compound; space group; system; functional; result
Ba₃Al₄O₉; P1̄; Hᵢ, Δμ at the growth limit of lowest defect ΔH_f; r²SCAN with HSE06 band edges; "formation energy in the +1 charge state with the Fermi level at the valence band maximum -1.96 eV; formation energy in the -1 charge state with the Fermi level at the valence band maximum 5.17 eV"
HgGa₄P₄Se; R3m; Mg_Ga, 3a site (0, 0, 0.59), most favorable growth conditions for the defect; r²SCAN with HSE06 band edges; "formation energy in the 0 charge state with the Fermi level at the valence band maximum 1.57 eV; formation energy in the -1 charge state with the Fermi level at the valence band maximum 1.63 eV"